rev-vdW-DF2 predicts that AuSnSb2 in Cmmm (at 1 GPa) has a DOS near EF (about ±0.2 eV) of 0.488 states/eV per atom and an average vF of 9.096 10⁵ m/s.
r²SCAN gives ZrTiNbN₃ in Imm2 a DOS near EF (about ±0.2 eV) of 0.376 states/eV per atom, a directionally averaged bare plasma frequency of 6.960 eV and a ρ0λ averaged over transport directions of 7.678 10⁻¹⁶ Ω m².
HISS predicts that Ti₂Rh₂Co₃Ni in Fmmm (-1.2% uniaxial strain along [001]) has a DOS near EF (about ±0.2 eV) of 0.260 states/eV per atom, a strain-induced change in total energy of 1.539 meV atom⁻¹ and a σ (uniaxial, tension positive) of -3.023 GPa.
HSE06 gives CsCl-type PdLi in Pm3̄m a DOS near EF (about ±0.2 eV) of 0.181 states/eV per atom and an average vF of 12.25 10⁵ m/s.
HSE06 predicts that Cd₂Zr₂Zn in I4/mmm (on the lattice of Mg2Zr2Zn) has a DOS near EF (about ±0.2 eV) of 0.566 states/eV per atom.
vdW-DF3-opt2 predicts that PdAg₃ in I4/mmm has a DOS near EF (about ±0.2 eV) of 0.284 states/eV per atom and a relative energy vs. the Pm3̄m polymorph of 1.30 meV atom⁻¹.
r2SCAN+D3(BJ) gives Ti₃Zn₂Ga in Cmmm a DOS near EF (about ±0.2 eV) of 0.848 states/eV per atom.
vdW-DF2 predicts that RuPdGa₂ in P4/mmm has a DOS near EF (about ±0.2 eV) of 0.366 states/eV per atom.